Simulation summary

Compound	Space group	Functional	Result
PbGe$_2$Si$_5$	No. 42	B3LYP	median of the optical transition energies 4.662 eV
MgGa$_2$SnN$_4$	No. 25	r2SCAN meta-GGA	median of the optical transition energies 6.762 eV
FeSi-type OsSi	-	TM	median of the optical transition energies 2.776 eV
RuAl$_3$	No. 136	mBJ	median of the optical transition energies 2.940 eV
ZnHgV$_2$O$_7$	No. 5	mBJ	median of the optical transition energies 6.271 eV
Sn2TeSeO10	C2	r2SCAN meta-GGA	median of the optical transition energies 8.636 eV; enthalpy of mixing ΔH$_{mix}$ from the C2/c end members SnSeO$_5$ and SnTeO$_5$ 7.277 meV atom⁻¹
K$_3$NaH$_4$S$_4$	No. 1	GW (G0W0@HSE06)	median of the optical transition energies 11.06 eV
Bi$_3$Sb$_5$O$_4$S$_8$	No. 44	HSE06+D3(BJ)	median of the optical transition energies 2.562 eV
BiSb$_7$O$_4$S$_8$	No. 107	HSE06+D3(BJ)	median of the optical transition energies 2.202 eV
CsHg$_2$TlTe$_4$	No. 23	LAK	median of the optical transition energies 3.378 eV
CaAl2O4	P21/m	r2SCAN meta-GGA	median of the optical transition energies 12.95 eV
YOBr	No. 129	r2SCAN meta-GGA	median of the optical transition energies 8.848 eV
NaLiMg$_4$In$_2$Se$_8$	No. 6	r2SCAN meta-GGA	median of the optical transition energies 6.184 eV; enthalpy of mixing ΔH$_{mix}$ from the Ama2 end members NaMg$_2$InSe$_4$ and LiMg$_2$InSe$_4$ 3.866 meV atom⁻¹
LaYSc2O8	Cm	r2SCAN meta-GGA	median of the optical transition energies 8.588 eV; enthalpy of mixing ΔH$_{mix}$ from the Cm end members YScO$_4$ and LaScO$_4$ 12.68 meV atom⁻¹
BaSiN$_2$	No. 122	LAK	median of the optical transition energies 7.546 eV
LaYLu$_2$O$_6$	No. 31	HSEsol	median of the optical transition energies 10.32 eV
pyrochlore-type Sc$_2$Si$_2$O$_7$	-	r2SCAN0	median of the optical transition energies 13.17 eV
BaSrPbS$_4$	No. 11	GW (G0W0@HSE06)	median of the optical transition energies 7.237 eV
SrCaZr$_2$O$_6$	No. 31	r2SCAN meta-GGA	median of the optical transition energies 8.862 eV; enthalpy of mixing ΔH$_{mix}$ from the Pnma end members SrZrO$_3$ and CaZrO$_3$ 8.290 meV atom⁻¹
PbMgSnSe$_3$	No. 5	mTASK	median of the optical transition energies 4.014 eV
Cu4ZnCdGe2S4Te4	P1	DFT (PBEsol)	median of the optical transition energies 2.621 eV; enthalpy of mixing ΔH$_{mix}$ from the C2 end members Cu$_2$CdGeS$_2$Te$_2$ and Cu$_2$ZnGeS$_2$Te$_2$ 3.184 meV atom⁻¹
Bi$_2$YInO$_6$	No. 7	r2SCAN meta-GGA	median of the optical transition energies 6.739 eV; enthalpy of mixing ΔH$_{mix}$ from the Pna21 end members BiInO$_3$ and BiYO$_3$ 5.081 meV atom⁻¹
AgSbSe	No. 62	LC-ωPBE	median of the optical transition energies 8.509 eV
ScTaO$_4$	No. 30	DD-RSH-CAM	median of the optical transition energies 10.44 eV